DFT results

formula; case; functional; remark; longitudinal wave velocity along the c axis at constant electric displacement [km s⁻¹]
wurtzite AlN co-doped with Hf on 2.08% of cation sites and C on 2.08% of anion sites; fully relaxed Al₄₇HfCN₄₇ supercell, one special quasi-random structure; r2SCAN; -; 10.72
w-AlN:Gd with Gd at 33.3% of cation sites; (0001) film, biaxial strain ε = -1%, one quasi-random cation arrangement in an Al₃₂Gd₁₆N₄₈ cell; r2SCAN+rVV10; not checked against measurements; 6.99
lithium- and titanium-codoped wurtzite AlN, with 4.17% and 8.33% of cation sites occupied, respectively; fully relaxed Al₄₂Ti₄Li₂N₄₈ supercell, one special quasi-random structure; HSE06; -; 10.33
magnesium- and germanium-codoped wurtzite AlN, with 4.17% and 4.17% of cation sites occupied, respectively; fully relaxed Al₄₄Mg₂Ge₂N₄₈ supercell, one special quasi-random structure; r2SCAN+rVV10; -; 10.89
magnesium- and tantalum-codoped wurtzite AlN, with 16.7% and 8.33% of cation sites occupied, respectively; (0001) film, biaxial strain ε = -1%, one quasi-random cation arrangement in an Al₃₆Mg₈Ta₄N₄₈ cell; PBEsol; not checked against measurements; 8.83
wurtzite GaN with Zn on 4.17% of the cation sites and Si on 4.17% of the cation sites; stress-free, one quasi-random Ga44Zn2Si2N48 cell; r2SCAN; not checked against measurements; 8.20
zinc- and titanium-codoped wurtzite AlN, with 8.33% and 8.33% of cation sites occupied, respectively; (0001) film, biaxial strain ε = -3%, one quasi-random cation arrangement in an Al₄₀Zn₄Ti₄N₄₈ cell; PBEsol; not checked against measurements; 10.40
wurtzite Al0.75Sc0.25N with B on 8.33% of the cation sites; (0001) film at +2% biaxial strain, one quasi-random Al32Sc12B4N48 cell; LDA; not checked against measurements; 8.75
wurtzite GaN with La on 16.7% of the cation sites; (0001) film at +3% biaxial strain, one quasi-random Ga40La8N48 cell; r2SCAN+rVV10; not checked against measurements; 6.75
wurtzite AlN with Zn on 25% of the cation sites and Sn on 25% of the cation sites; stress-free, one quasi-random Al24Zn12Sn12N48 cell; LDA; -; 8.02
w-AlN:Fe with Fe at 16.7% of cation sites; fully relaxed Al₄₀Fe₈N₄₈ supercell, one special quasi-random structure; r2SCAN+rVV10; an electronic state is unsure; 10.25
calcium- and titanium-codoped wurtzite AlN, with 8.33% and 8.33% of cation sites occupied, respectively; (0001) film, biaxial strain ε = -1%, one quasi-random cation arrangement in an Al₄₀Ca₄Ti₄N₄₈ cell; r2SCAN; not checked against measurements; 10.12
wurtzite AlN with Zn on 12.5% of the cation sites and Si on 12.5% of the cation sites; stress-free, one quasi-random Al36Zn6Si6N48 cell; r2SCAN+rVV10; -; 10.47
zinc- and hafnium-codoped wurtzite AlN, with 16.7% and 16.7% of cation sites occupied, respectively; (0001) film, biaxial strain ε = 0%, one quasi-random cation arrangement in an Al₃₂Zn₈Hf₈N₄₈ cell; LDA; not checked against measurements; 7.42
calcium- and hafnium-codoped wurtzite AlN, with 16.7% and 16.7% of cation sites occupied, respectively; (0001) film, biaxial strain ε = +2%, one quasi-random cation arrangement in an Al₃₂Ca₈Hf₈N₄₈ cell; LDA; not checked against measurements; 6.92
wurtzite GaN with Y on 16.7% of the cation sites; (0001) film at +2% biaxial strain, one quasi-random Ga40Y8N48 cell; r2SCAN+rVV10; not checked against measurements; 7.01